Computed values

DFT (r2SCAN) run on Cd-substituted InAlP2 (P-4m2, 3.12% of In atoms replaced, dopant density 3.4×10²⁰ cm⁻³), neutral dopants arranged periodically in an ordered alloy, fixed undoped r2SCAN cell, without spin-orbit interaction (remark: the same calculation in HSE06 missed its lab check) finished: calculated bandgap shift of the undoped host with the same number of holes and a uniform compensating background = 0.014 eV, optical effective mass of the undoped host with the same number of holes in a jellium background = 0.590 m0, unscreened intraband plasma energy ħω_p of the undoped host cell charged with an equal number of holes in jellium = 0.892 eV
HSE06 on r²SCAN geometries run on Zn2SnO4 (P4122):Ti_Zn 12.5%, 3.1×10²¹ cm⁻³, periodic supercell, dopant charge state q = 0, site next to 6 O, undoped r2SCAN cell parameters, SOC not included (remark: this method missed its lab check) finished: calculated band-gap change ΔEg for jellium electron doping of the pure host to the same carrier concentration = -0.291 eV, optical band gap widening (undoped host, same electron concentration, jellium background) = 1.766 eV, electron optical effective mass (undoped host, same electron concentration, jellium background) = 0.539 m0, unscreened plasma energy Ep of the undoped host with an equal conduction-electron density on a uniform positive background = 2.81 eV
DFT (r2SCAN) run on InAlP2 in the P-4m2 structure with 12.5% Be occupancy of the Al sublattice (1.4×10²¹ cm⁻³), neutral dopants arranged periodically in an ordered alloy, fixed undoped r2SCAN cell, without spin-orbit interaction (remark: the same calculation in HSE06 missed its lab check) finished: calculated bandgap shift of the undoped host with the same number of holes and a uniform compensating background = 0.054 eV, optical effective mass of the undoped host with the same number of holes in a jellium background = 0.702 m0, unscreened intraband plasma energy ħω_p of the undoped host cell charged with an equal number of holes in jellium = 1.63 eV
HSE06 on r²SCAN geometries run on In-substituted Si3Ge (P-4m2, 3.12% of Ge atoms replaced, dopant density 3.8×10²⁰ cm⁻³), neutral dopants arranged periodically in an ordered alloy, fixed undoped r2SCAN cell, without spin-orbit interaction (remark: this method missed its lab check) finished: calculated bandgap shift of the undoped host with the same number of holes and a uniform compensating background = -0.011 eV, optical effective mass of the undoped host with the same number of holes in a jellium background = 0.328 m0, unscreened intraband plasma energy ħω_p of the undoped host cell charged with an equal number of holes in jellium = 1.26 eV
HSE06 on r²SCAN geometries run on SiGe:Cd (F-43m, [Cd] = 1.5×10²¹ cm⁻³, 6.25% of the Si sublattice), neutral dopants arranged periodically in an ordered alloy, fixed undoped r2SCAN cell, without spin-orbit interaction (remark: this method missed its lab check) finished: calculated bandgap shift of the undoped host with the same number of holes and a uniform compensating background = 0.004 eV, optical effective mass of the undoped host with the same number of holes in a jellium background = 0.387 m0, unscreened intraband plasma energy ħω_p of the undoped host cell charged with an equal number of holes in jellium = 3.23 eV
LAK on r²SCAN geometries run on cubic BN (F-43m) with S on 3.12% of the N sites (2.7×10²¹ cm⁻³), periodic array of neutral dopants, at the undoped r2SCAN lattice, no spin-orbit coupling (remark: the same calculation in HSE06 missed its lab check) finished: calculated band-gap change ΔEg for jellium electron doping of the pure host to the same carrier concentration = -0.047 eV, electron optical effective mass (undoped host, same electron concentration, jellium background) = 0.448 m0, unscreened plasma energy Ep of the undoped host with an equal conduction-electron density on a uniform positive background = 2.86 eV
DFT (r2SCAN) run on AlAs (space group F-43m) doped with 3.4×10²⁰ cm⁻³ Zn occupying 1.56% of the Al sublattice, neutral dopants arranged periodically, fixed undoped r2SCAN cell, without spin-orbit interaction (remark: the same calculation in HSE06 missed its lab check) finished: calculated bandgap shift of the undoped host with the same number of holes and a uniform compensating background = 0.012 eV, optical effective mass of the undoped host with the same number of holes in a jellium background = 0.540 m0, unscreened intraband plasma energy ħω_p of the undoped host cell charged with an equal number of holes in jellium = 0.934 eV
LAK on r²SCAN geometries run on AlP (F-43m) with Te on 3.12% of the P sites (7.6×10²⁰ cm⁻³), periodic array of neutral dopants, at the undoped r2SCAN lattice, no spin-orbit coupling (remark: the same calculation in HSE06 missed its lab check) finished: calculated band-gap change ΔEg for jellium electron doping of the pure host to the same carrier concentration = -0.004 eV, electron optical effective mass (undoped host, same electron concentration, jellium background) = 0.450 m0, unscreened plasma energy Ep of the undoped host with an equal conduction-electron density on a uniform positive background = 1.53 eV
LAK on r²SCAN geometries run on Ga:CdS in the wurtzite (P6₃mc) phase at [Ga] = 1.2×10²¹ cm⁻³ (6.25% of the Cd sites), periodic dopant array, charge state q = 0, cell fixed to the undoped r2SCAN+rVV10 lattice, no SOC (remark: the same calculation in HSE06 missed its lab check) finished: calculated band-gap change ΔEg for jellium electron doping of the pure host to the same carrier concentration = -0.004 eV, optical band gap widening (undoped host, same electron concentration, jellium background) = 1.518 eV, electron optical effective mass (undoped host, same electron concentration, jellium background) = 0.509 m0, unscreened plasma energy Ep of the undoped host with an equal conduction-electron density on a uniform positive background = 1.84 eV
HSE06 on r²SCAN geometries run on GaAlAs2 in the P-4m2 structure with 12.5% Zn occupancy of the Al sublattice (1.4×10²¹ cm⁻³), neutral dopants arranged periodically in an ordered alloy, fixed undoped r2SCAN cell, without spin-orbit interaction (remark: this method missed its lab check) finished: calculated bandgap shift of the undoped host with the same number of holes and a uniform compensating background = -0.009 eV, optical band gap widening (undoped host, same hole concentration, jellium background) = 0.376 eV, optical effective mass of the undoped host with the same number of holes in a jellium background = 0.494 m0, unscreened intraband plasma energy ħω_p of the undoped host cell charged with an equal number of holes in jellium = 1.95 eV
LAK on r²SCAN geometries run on Zn2SnO4 (P4122):Cl_O 6.25%, 3.1×10²¹ cm⁻³, periodic array of neutral dopants, site beside 3 Zn and 1 Sn, at the undoped r2SCAN lattice, no spin-orbit coupling (remark: the same calculation in HSE06 missed its lab check) finished: calculated band-gap change ΔEg for jellium electron doping of the pure host to the same carrier concentration = -0.020 eV, optical band gap widening (undoped host, same electron concentration, jellium background) = 1.897 eV, electron optical effective mass (undoped host, same electron concentration, jellium background) = 0.571 m0, unscreened plasma energy Ep of the undoped host with an equal conduction-electron density on a uniform positive background = 2.73 eV
DFT (r2SCAN) run on Si_P-doped InAlP2 (P-4m2) at 6.25% site fraction, 1.4×10²¹ Si/cm³, neutral dopants arranged periodically in an ordered alloy, fixed undoped r2SCAN cell, without spin-orbit interaction (remark: the same calculation in HSE06 missed its lab check) finished: calculated bandgap shift of the undoped host with the same number of holes and a uniform compensating background = 0.054 eV, optical effective mass of the undoped host with the same number of holes in a jellium background = 0.702 m0, unscreened intraband plasma energy ħω_p of the undoped host cell charged with an equal number of holes in jellium = 1.63 eV
TASK on r²SCAN geometries run on GaSb (space group F-43m) doped with 5.5×10²⁰ cm⁻³ Zn occupying 3.12% of the Ga sublattice, periodic dopant array, charge state q = 0, cell fixed to the undoped r2SCAN+rVV10 lattice, no SOC (remark: the same calculation in HSE06 missed its lab check) finished: calculated bandgap shift of the undoped host with the same number of holes and a uniform compensating background = 0.001 eV, optical band gap widening (undoped host, same hole concentration, jellium background) = 0.505 eV, optical effective mass of the undoped host with the same number of holes in a jellium background = 0.307 m0, unscreened intraband plasma energy ħω_p of the undoped host cell charged with an equal number of holes in jellium = 1.57 eV
r²SCAN on r²SCAN+rVV10 geometries run on 2H-MoS2:N (P63/mmc, [N] = 7.7×10²⁰ cm⁻³, 2.08% of S sites), layered bulk, neutral dopants in a periodic supercell, undoped r2SCAN+rVV10 lattice parameters, without SOC (remark: the same calculation in HSE06 missed its lab check) finished: calculated bandgap shift of the undoped host with the same number of holes and a uniform compensating background = 0.009 eV, optical effective mass of the undoped host with the same number of holes in a jellium background = 0.860 m0, unscreened intraband plasma energy ħω_p of the undoped host cell charged with an equal number of holes in jellium = 1.11 eV